With r2SCAN+rVV10 on rev-vdW-DF2 geometries, we obtain for an ordered monolayer of the phosphonic acid C11H25O3P (R-PO(OH)2 → RPO3H* + ½ H2, R = undecyl) on bare Cu(111) surface (3.64 molecules per nm², 1 per cell) (remark: not checked against measurements) a SAM formation energy per molecule vs the unfunctionalized surface and gas-phase precursor (negative if exothermic) of -2.50 eV and a work function of the surface without the monolayer of 4.95 eV.

Calculations on an ordered monolayer of the aminosilane C8H21NSi (O-H* + R-SiMe2(NMe2) → O-SiMe2R* + HNMe2, R = butyl) on hydroxylated α-Al2O3(0001) surface with 15.3 bridging OH groups per nm² (2.04 molecules per nm², 2 per cell) with optB88-vdW on rev-vdW-DF2 geometries (remark: not checked against measurements) yield a SAM formation energy per molecule vs the unfunctionalized surface and gas-phase precursor (negative if exothermic) of -0.85 eV.

Calculations on an ordered monolayer of the phosphonic acid C8H19O3P (R-PO(OH)2 → RPO3H* + ½ H2, R = octyl) on bare W(110) (4.72 molecules per nm², 1 per cell) with rev-vdW-DF2 (remark: not checked against measurements) yield a SAM formation energy per molecule vs the unfunctionalized surface and gas-phase precursor (negative if exothermic) of -3.43 eV, a SAM formation energy per area vs the unfunctionalized surface and gas-phase precursor (favorable when negative) of -16.2 eV/nm² and a work function of the surface without the monolayer of 5.07 eV.